Simulation summary

| formula | space group | case | method | result |
|---|---|---|---|---|
| Fe3Al3Ge2 | #2 | - | r2SCAN meta-GGA | crystal density 6.02 g/cm³; formation energy ΔEcp relative to the most competing phases 153 meV atom⁻¹; energy of cohesion 4.10 eV per atom; electronic density of states at the Fermi level N(EF) 0.36 per eV per atom |
| Cs2K2OBr2 | #139 | - | r²SCAN+rVV10 | crystal density 3.57 g/cm³; formation energy ΔEcp relative to the most competing phases -8 meV atom⁻¹; energy of cohesion 3.02 eV per atom |
| Y4As3 | #166 | - | r²SCAN+D4 | crystal density 5.17 g/cm³; formation energy ΔEcp relative to the most competing phases 55 meV atom⁻¹; electronic density of states at the Fermi level N(EF) 0.39 per eV per atom |
| cubic perovskite CsCaF3 | #221 | - | r2SCAN meta-GGA | crystal density 4.15 g/cm³; formation energy ΔEcp relative to the most competing phases -11 meV atom⁻¹; energy of cohesion 4.82 eV per atom |
| Zr7Ta8VC16 | #2 | non-spin-polarized | r2SCAN meta-GGA | crystal density 10.26 g/cm³; energy of cohesion 8.02 eV per atom; electronic density of states at the Fermi level N(EF) 0.323 per eV per atom |
| BaBe2N2 | I4/mcm | - | r²SCAN+rVV10 | crystal density 4.57 g/cm³; formation energy ΔEcp relative to the most competing phases -109 meV atom⁻¹; energy of cohesion 5.11 eV per atom |
| Ta2CrRu | Fm-3m | - | r2SCAN meta-GGA | crystal density 14.12 g/cm³; formation energy ΔEcp relative to the most competing phases 20 meV atom⁻¹; energy of cohesion 6.66 eV per atom; electronic density of states at the Fermi level N(EF) 0.28 per eV per atom |
| BiMnVO5 | #2 | - | r²SCAN+U | crystal density 5.80 g/cm³; formation energy ΔEcp relative to the most competing phases -20 meV atom⁻¹ |
| HfVGe | #129 | - | DFT (PBEsol) | crystal density 10.41 g/cm³; formation energy ΔEcp relative to the most competing phases -71 meV atom⁻¹; electronic density of states at the Fermi level N(EF) 0.39 per eV per atom |
| Rb6OBr4 | #167 | - | r²SCAN+rVV10 | crystal density 3.58 g/cm³; formation energy ΔEcp relative to the most competing phases -13 meV atom⁻¹; energy of cohesion 3.02 eV per atom |
| PrCu2Ge2 | #139 | - | r2SCAN meta-GGA | crystal density 7.77 g/cm³; formation energy ΔEcp relative to the most competing phases -74 meV atom⁻¹; electronic density of states at the Fermi level N(EF) 0.25 per eV per atom |
| MgZnSe2 | Pmn21 | - | r2SCAN meta-GGA | crystal density 4.20 g/cm³; formation energy ΔEcp relative to the most competing phases 14 meV atom⁻¹; energy of cohesion 3.21 eV per atom |